In-Ga-Zn oxide (amorphous, 2:1:2 metal atomic ratio), O atom (neighbours Ga at 1.86 Å (which has 4 O), Ga at 2.04 Å (5 O), Zn at 2.12 Å (4 O), In at 2.24 Å (6 O)), pristine structure from quench run 2, 1 eV line broadening, absolute energy scale set by the measured peak of ZnO | r2SCAN with half a core hole (remark: such values missed their lab check; a learned potential made the glass) | oxygen K-edge XAS onset (0.25 Mb cross-section threshold) 532.54 eV | centroid energy of the O K-edge absorption spectrum between 528 and 548 eV 538.98 eV | O K-edge NEXAFS peak position (1st of 2) 535.1 eV | photon energy of O K-edge absorption peak 2 of 2 541.3 eV
bare anatase TiO2(101), ordered monolayer of the alcohol C8H18O (R-OH → RO* + H*, R = octyl, H* on a surface anion), 5.17 molecules per nm², 2 per cell | rev-vdW-DF2 (remark: this kind of calculation missed its lab check; such changes were mostly too negative; protons moved, so the layer isn't quite the equation's product) | work function shift ΔΦ on coating (vacuum-level step, excluding band bending) -1.78 eV
Mo(110) (clean surface), acetylacetone (enol) adsorbed, surface cell area 1.12 nm², p = 10 Pa | transition-state theory on rev-vdW-DF2//r2SCAN+rVV10 (remark: this method missed its lab check on desorption) | log10 of the equilibrium fractional coverage of the molecular (non-dissociated) precursor state at 250 °C, ignoring its reactions 0.0
tetragonal (P42/nmc) ZrO2 with Ca on 3.12% of the cation sites and compensating vacancies on 1.56% of the O sites, clamped to the polar phase's (111) plane at +3% biaxial strain, in its own lowest orientation, one quasi-random Zr31CaO63 cell | r2SCAN+rVV10 (remark: not checked against measurements; the tetragonal cell is distorted, and is tetragonal only on average) | computed band-gap energy (counting any defect levels) 4.13 eV